Calculated properties

InB3N3As in Pmm2, at 2 GPa by PBE+D3(BJ) → longest In–X distance (X = first-shell neighbor) 2.210 angstrom, change in cell volume -11.36 %
ordered ZnS0.5Se0.5 in P-4m2 by MS2 → calculated minimum vertical band gap 1.996 eV